DFT results

Task: estimate the r²SCAN result for near-interfacial Ga_i defect in an a-HfO2/a-In3GaZn2O8 stack (0.0 Å into the amorphous In3GaZn2O8 from interface 2, bonded to 4 O at charge +3, bonded to 1 Ga + 3 O at charge +1) (remark: one site in one model; shallow levels aren't counted; includes a wider rearrangement of the stack).
Answer: only stable charge state within the gap of amorphous In3GaZn2O8 3 e

Q: What does HSE06 give for In on Al's site near the interface of amorphous Al2O3 on amorphous In3GaZn2O8 (1.1 Å into the amorphous Al2O3 from interface 2, at a site bonded to 4 O) (remark: one site in one model; shallow levels aren't counted)?
A: The only stable charge state within the gap of amorphous In3GaZn2O8 is 0.00 e.